| crystal | case | functional | remark | result |
|---|---|---|---|---|
| vacuum-separated Hf0.5Zr0.5O2 (010) slab containing 6 cation planes and constructed from the non-centrosymmetric orthorhombic structure (space group Pca2_1) | P ∥ c, alternating Hf/Zr planes, 1 HF(ads)/27 Å² on each face | HSE06 on r²SCAN+rVV10 geometries | this method missed its lab check; sensitive to the arrangement of H; the k-mesh can miss a band edge | average bulk-referenced IP of the two surfaces 9.12 eV |
| m-ZrO2 (011) slab in vacuum (P21/c, 7 cation layers) | pristine surface | r²SCAN+rVV10 | not checked against measurements; the k-mesh can miss a band edge | ionization energy (IE) on the side with the higher vacuum energy 6.40 eV; ionisation potential referenced to the lower of the two faces' vacuum levels 6.01 eV; electron affinity (EA) at the higher-vacuum-level face 2.47 eV; electron affinity (EA) on the lower-vacuum-level side 2.08 eV; theoretical VBM–CBM gap (counting any surface states) 3.93 eV |
| vacuum-separated HfO2 (011) slab containing 8 cation planes and constructed from the non-centrosymmetric orthorhombic structure (space group Pca2_1) | polar axis ∥ c, biaxial strain ε = +3%, 1 × (OH⁻ on the +P face, H⁺ on the −P face) added per 39 Å² surface cell | HSE06 on r²SCAN+rVV10 geometries | this method missed its lab check; sensitive to the arrangement of H; the k-mesh can miss a band edge | IP (bulk VBM, P⁺ surface) 8.41 eV; bulk-referenced ionization potential of the negatively polarized surface 6.42 eV |